Calculated properties

[optB88-vdW//r²SCAN+rVV10] clean (110) surface of tungsten, reaction Si(OH)(OtBu)3 → Si(OH)(OtBu)2* + OtBu* (Si(OH)(OtBu)3 = tris(tert-butoxy)(hydroxy)silane), 1.13 nm² cell (remark: r2SCAN+rVV10 missed its lab check on barriers; crowded by its periodic images; the adsorbed molecule has a nearly broken bond): activation energy Ea referenced to the adsorbed state = 0.06 eV
[r²SCAN] a-GaZnO (Ga:Zn = 1:1), O atom (neighbours Ga at 1.86 Å (which has 5 O), Ga at 1.94 Å (5 O), Zn at 1.99 Å (5 O), Zn at 2.16 Å (5 O); 2.51 Å from the defect) at interstitial H (charge 0; as H on metal; nearest metals Zn at 1.7 Å, Zn at 2.4 Å, Ga at 2.6 Å, Zn at 2.9 Å and Ga at 3.0 Å) (remark: a learned potential made the glass; this form is never the stable one in HSE06): integrated s spin density within the atom's PAW sphere = 0.004 electrons, p-orbital spin population in the atom's PAW sphere = 0.084 electrons